Ag3(PO4)2 in No. 14; DFT (r2SCAN); electrons per atom (filled shells, Ag 4d): 9.4; band centre from the valence band top (filled shells, Ag 4d): -2.79 eV; electrons per atom (filled shells, P 3p): 1.0; band centre from the valence band top (filled shells, P 3p): -5.66 eV; electrons per atom (filled shells, O 2p): 5.0; band centre from the valence band top (filled shells, O 2p): -3.69 eV
K2RuBr4Cl2 in No. 12; r²SCAN+rVV10; electrons per atom (filled shells, K 3p): 6.0; band centre from the valence band top (filled shells, K 3p): -12.79 eV; electrons per atom (filled shells, Ru 4d): 6.4; band centre from the valence band top (filled shells, Ru 4d): -3.27 eV; electrons per atom (filled shells, Br 4p): 5.4; band centre from the valence band top (filled shells, Br 4p): -2.21 eV
Ni5Ga in C2/m; DFT (r2SCAN); mean Bader charge (Ni): -0.09 e; mean Bader charge (Ga): 0.43 e
KCuHfF7 in No. 63; hybrid DFT (HSE06); sizes of the largest moments within atomic spheres (Cu): 0.82 μB
PbCo2SbO6 in No. 146; r²SCAN+U shifted to the HSE06 gap; onset of direct absorption at 1 per μm: 3.63 eV; theoretical onset above band gap: 0.06 eV; onset of direct absorption at 10 per μm: 3.77 eV; direct absorption at 589 nm: 0.00 per μm; efficiency of an ideal solar cell 0.5 μm thick by direct absorption: 0.8 %
HfTiNi2 in No. 11; DFT (r2SCAN); bulk modulus: 163 GPa
Na2TlCeI6 in No. 146; r²SCAN+U; site moments (Ce): 1.03 μB
BiIn4Te3 in No. 139; r²SCAN+rVV10; states at the Fermi level per eV per atom of its element (Bi 6s): 0.023; states at the Fermi level per eV per atom of its element (Bi 6p): 0.28; states at the Fermi level per eV per atom of its element (In 5s): 0.23; states at the Fermi level per eV per atom of its element (In 5p): 0.17; states at the Fermi level per eV per atom of its element (Te 5s): 0.019; states at the Fermi level per eV per atom of its element (Te 5p): 0.25
PbBeSi2O6 in C2/c; DFT (r2SCAN); distance to the next valence band: 0.00 eV
Ba2Pd5Si4 in Cmce; DFT (r2SCAN); absorption of a small sphere in water (400 to 700 nm): 22 μm²/μm³; absorption of a small sphere in water (700 to 1350 nm): 7.2 μm²/μm³
Hf5Co4Pd in No. 123; DFT (r2SCAN); bulk modulus: 152 GPa
CoPt2Cu in No. 123; DFT (r2SCAN); log moment slope with log volume: 0.22; hydrostatic bulk modulus: 220 GPa
Hf7B6CN2 in Cmmm; DFT (r2SCAN); electrons per atom (filled shells, N 2p): 4.1; band centre from the Fermi level (filled shells, N 2p): -5.41 eV
Eu2O2S in No. 164; DFT (r2SCAN); reflectance (450 nm): 13 %; reflectance (550 nm): 9 %; reflectance (633 nm): 12 %; reflectance (650 nm): 13 %
YCu2O4 in No. 15; DFT (r2SCAN); elastic constant (C44): 67.8 GPa; elastic constant (C55): 74.0 GPa; elastic constant (C66): 72.3 GPa; elastic constant (C15): -31.4 GPa; elastic constant (C25): -3.4 GPa; elastic constant (C35): 21.2 GPa
Tl3Mn2SnBr9 in No. 164; hybrid DFT (HSE06); sizes of the largest moments within atomic spheres (Mn): 4.47 μB